First-principles data

a single W adatom on Cu(100) under 3% of biaxial tension by r2SCAN+rVV10 (remark: not checked against measurements; the adatom is metastable, as it's lower once it enters or rearranges the surface; functionals disagree on its spin) → lowest-barrier direction's hop activation energy 0.734 eV, surface exchange barrier 0.332 eV
single Cu adatom on the Mo(110) surface whose outermost layer is one-quarter Si by RPBE (remark: not checked against measurements; the added element's arrangement is assumed) → lowest-barrier direction's hop activation energy 0.316 eV, surface exchange barrier 0.790 eV